Calculated properties

Calculations on Al(CH3CH(CH2)CH3)3 adsorbed on Al-terminated θ-CuAl2(001) precovered with 2.7 (Cp) per nm² (1.83 nm² cell) with rev-vdW-DF2 yield a d(Al–C) in the adsorbate of 2.01 angstrom and a longest intra-adsorbate C-C bond length of 1.54 angstrom.
With rev-vdW-DF2, we obtain for Al(CH3)2 adsorbed on Al-terminated Al3Ta(110) precovered with 8.6 Cl per nm² (1.4 nm² cell) (remark: the surface itself rearranges; the layer has a lower arrangement that the search missed; may include a further rebuilding of the surface) a d(Al–C) in the adsorbate of 1.95 angstrom and a d(C–H) in the adsorbate of 1.10 angstrom.